Computed values

KN16Sr7Ti5V3 in P4mm, tetragonal by r2SCAN → enthalpy of formation -1.44 eV/atom
Cu3K2O4 in C2/m, monoclinic by r2SCAN+U → enthalpy of formation -0.98 eV/atom
Zn2O(CN2) in P-4m2 by r2SCAN+rVV10 → enthalpy of formation -0.65 eV/atom
Cu2MoTe5 in P-6m2 by r2SCAN+rVV10 → enthalpy of formation -0.01 eV/atom
half-Heusler LiMgSb by r2SCAN+rVV10 → enthalpy of formation -0.68 eV/atom
Se7Sn in P-1, triclinic by r2SCAN+rVV10 → enthalpy of formation -0.10 eV/atom
B3PtZr3 in Amm2, orthorhombic by r2SCAN → enthalpy of formation -0.94 eV/atom
HgNiSe2 in P-3m1 by r2SCAN+rVV10 → enthalpy of formation -0.21 eV/atom
Mn2S4V in Imma, orthorhombic by r2SCAN+rVV10 → enthalpy of formation -1.07 eV/atom
Na3Os5Pb2 in P-3m1 by r2SCAN → enthalpy of formation -0.03 eV/atom
BeBrCl in Cmc21, orthorhombic by rev-vdW-DF2 → enthalpy of formation -1.31 eV/atom
full-Heusler Co2HfSi by r2SCAN → enthalpy of formation -0.57 eV/atom
AgFeO4Se in P21/c, monoclinic by r2SCAN+U+rVV10 → enthalpy of formation -1.00 eV/atom
S6O18 in R-3 by r2SCAN+D4 → enthalpy of formation -1.13 eV/atom; vs measured: SO3 (beta, P21/c): formation enthalpy = -454.51 kJ/mol
V4CrRh in Pmma by r2SCAN → enthalpy of formation -0.22 eV/atom
Mn13Ta14Zr3 in P4/mmm, tetragonal by r2SCAN → enthalpy of formation -0.09 eV/atom
Fe3IrPd2 in P4/mmm, tetragonal by r2SCAN → enthalpy of formation -0.13 eV/atom
CoCuMgNiSe4 in P21/m, monoclinic by r2SCAN+rVV10 → enthalpy of formation -0.47 eV/atom
CoLa2NiO6 in P21/c, monoclinic by r2SCAN+U → enthalpy of formation -2.53 eV/atom
Au2MnZr in P4/nmm, tetragonal by r2SCAN → enthalpy of formation -0.49 eV/atom
CRu7 in R-3m, rhombohedral by r2SCAN → enthalpy of formation 0.08 eV/atom
Ga2ORuS2 in Cm, monoclinic by r2SCAN+rVV10 → enthalpy of formation -0.65 eV/atom
SrGaO in P4/nmm by r2SCAN → enthalpy of formation -1.94 eV/atom
Be2F4Li3O4P in I-4, tetragonal by r2SCAN → enthalpy of formation -2.98 eV/atom
SbSc2Te5 in P2/m, monoclinic by r2SCAN+rVV10 → enthalpy of formation -0.92 eV/atom
AgAsMoS in P-6m2, hexagonal by r2SCAN+rVV10 → enthalpy of formation -0.31 eV/atom
Nb2Mn3Ge in P63/mmc by r2SCAN → enthalpy of formation -0.24 eV/atom
FeMnO6RhSc in P3m1, trigonal by r2SCAN+U → enthalpy of formation -2.11 eV/atom
CoCuFeS4Zn in P2, monoclinic by r2SCAN+rVV10 → enthalpy of formation -0.61 eV/atom
BiGaO3 in Pc, monoclinic by r2SCAN+rVV10 → enthalpy of formation -1.73 eV/atom
YMnBO5 in P21/c by r2SCAN+U → enthalpy of formation -2.83 eV/atom
B2Hf5 in P-6m2, hexagonal by r2SCAN → enthalpy of formation -0.46 eV/atom